Calculated properties

With RPBE on r²SCAN geometries, we obtain for the O knock-on in SiO$_{2}$ (α-quartz structure, PKA coordinated by 2 Si, 180-atom supercell, T = 0 K, recoil direction ~3° from [000-1] and 45° from the direction to a bonded neighbor, impact parameter 1.2 Å to the Si atom 1.1 Å ahead, single trajectory at a PKA energy of 20.6 eV) (remark: not checked against measurements) a stored energy E$_{stored}$ of the displacement damage after structural relaxation of 9.17 eV.

With HSE06 on r²SCAN geometries, we obtain for a recoiling Si atom in SiC (space group P63mc) (4H polytype, on one of the polytype's inequivalent sites, bonded to 4 C, 192-atom cell at 0 K, kicked along [0.71 0.07 -0.78 1], 22° from pointing at a bonded neighbour, on a line that passes 0.7 Å from the C atom 1.8 Å ahead, one trajectory after a recoil of 67.5 eV) (remark: not checked against measurements; run without spin, though a magnetic state lies lower) a stored energy E$_{stored}$ of the displacement damage after structural relaxation of 24.98 eV.

Calculations on the N knock-on in Si$_{3}$N$_{4}$ (beta-Si$_{3}$N$_{4}$, struck atom on a threefold rotation axis, 3 bonds to Si, box of 182 atoms at 0 K, initial kinetic energy 17.2 eV directed at approx. 3° to [0001], 87° from the vector to a bonded atom, N atom 2.9 Å ahead and 0.1 Å off the recoil line, single simulation) with RPBE on r²SCAN geometries (remark: not checked against measurements) yield a stored energy E$_{stored}$ of the displacement damage after structural relaxation of 9.87 eV.

Calculations on the As knock-on in cubic GaAs (space group F-43m) (4-fold coordinated by Ga, 144 atoms in the cell, 0 K, knock-on direction ≈3° from [100] and 52° from an outward bond vector, Ga atom 4.3 Å ahead and 1.9 Å off that line, one run with recoil energy 13.1 eV) with r2SCAN meta-GGA (remark: not checked against measurements) yield a stored energy E$_{stored}$ of the displacement damage after structural relaxation of 7.61 eV.

Calculations on the N knock-on in Si$_{2}$N$_{2}$O (sinoite-type, a > b > c, coordinated by 3 Si, 200-atom cell, T = 0 K, initial velocity along [0.34 0.45 -1], 51° from a bond vector toward a neighbor, aimed to miss the Si atom 1.1 Å ahead by 1.3 Å, one run at a recoil energy of 17.2 eV) with RPBE on r²SCAN geometries (remark: not checked against measurements) yield a stored energy E$_{stored}$ of the displacement damage after structural relaxation of 9.04 eV.

Calculations on a recoiling Al atom in Al2O3 (corundum structure, bonded to 6 O, 190-atom cell at 0 K, kicked along [1 -0.1 -0.9 0.02], 42° from pointing at a bonded neighbour, on a line that passes 0.5 Å from the Al atom 2.8 Å ahead, one trajectory after a recoil of 88.7 eV) with RPBE on r²SCAN geometries (remark: not checked against measurements) yield a stored energy E$_{stored}$ of the displacement damage after structural relaxation of 7.52 eV.

Calculations on the Si knock-on in cubic SiGe (space group F-43m) (11.9 eV transferred to an atom coordinated to 4 Ge, single event, 144 atoms per cell, 0 K, initial momentum along [0.27 -0.77 1], 48° off the direction to a bonded atom, Si lying 3.8 Å downrange at a lateral offset of 1.0 Å) with HSE06 on r²SCAN geometries (remark: not checked against measurements) yield a stored energy E$_{stored}$ of the displacement damage after structural relaxation of 7.22 eV.

Calculations on the Ge knock-on in cubic Ge (space group Fd-3m) (4-fold coordinated by Ge, 144 atoms in the cell, 0 K, knock-on direction ≈3° from [100] and 52° from an outward bond vector, Ge atom 1.5 Å ahead and 1.9 Å off that line, one run with recoil energy 17.2 eV) with PBEsol on r²SCAN geometries (remark: not checked against measurements) yield a stored energy E$_{stored}$ of the displacement damage after structural relaxation of 4.66 eV.

With RPBE on r²SCAN geometries, we obtain for the O knock-on in HfO$_{2}$ (monoclinic baddeleyite structure, axes a < b < c, β = 99°, bonded to 4 Hf, 192-atom cell at 0 K, kicked along [0.99 -1 -0.94], 71° from pointing at a bonded neighbour, on a line that passes 0.1 Å from the O atom 3.6 Å ahead, one trajectory after a recoil of 14.3 eV) (remark: not checked against measurements) a stored energy E$_{stored}$ of the displacement damage after structural relaxation of 4.90 eV.

With r²SCAN molecular dynamics, we obtain for the O knock-on in cubic MgO (space group Fm-3m) ([0.59 -0.85 -1] recoil in a 184-atom cell at 0 K, 6-fold Mg coordination, launched 46° from the vector to a bonded neighbour, initial line of flight passing 0.8 Å from the Mg atom 3.5 Å ahead) (remark: not checked against measurements) a stored defect energy after relaxation (35.7 eV PKA) of 10.05 eV.

With PBEsol on r²SCAN geometries, we obtain for the C knock-on in cubic C (space group Fd-3m) (184-atom simulation box at 0 K, one trajectory at recoil energy 56.3 eV, 4 bonded C neighbours, knock-on along [-1 -0.48 0.9] at 16° to the direction towards one of them, C atom 1.5 Å forward along the recoil axis and 0.4 Å off it) (remark: not checked against measurements; run without spin, though a magnetic state lies lower) a stored energy E$_{stored}$ of the displacement damage after structural relaxation of 15.77 eV.

With RPBE on r²SCAN geometries, we obtain for the Al knock-on in hexagonal AlN (space group P6$_{3}$mc) (wurtzite-type, 192-atom supercell at 0 K, one trajectory, recoil atom 4-fold coordinated by N, launched with 42.8 eV along [0.91 -0.22 -0.69 -1], 48° from head-on with a bonding partner, N atom 4.3 Å along the launch line and 0.9 Å off it) (remark: not checked against measurements) a stored energy E$_{stored}$ of the displacement damage after structural relaxation of 11.13 eV.

With HSE06 on r²SCAN geometries, we obtain for the S knock-on in WS$_{2}$ (2H polytype, bonded to 3 W, 150-atom cell at 0 K, at r2SCAN+rVV10's lattice, kicked about 3° off the line of one of its bonds, towards that neighbour, 3° from pointing at a bonded neighbour, 47° from the c axis, on a line that passes 0.1 Å from the W atom 2.4 Å ahead, one trajectory after a recoil of 17.2 eV) (remark: not checked against measurements) a stored energy E$_{stored}$ of the displacement damage after structural relaxation of 6.66 eV.